DFT results

We ran r2SCAN on the (11-20) facet of hexagonal ScPtNiGa (P-6m2) (10.4 Å film) and found that its DOS near EF (about ±0.2 eV) is 0.596 states/eV per atom. When the (0 1 0) facet of orthorhombic Ba4SbS2 (Cmcm) (14.6 Å film) is calculated with r2SCAN, the DOS near EF (about ±0.2 eV) is 0.570 states/eV per atom.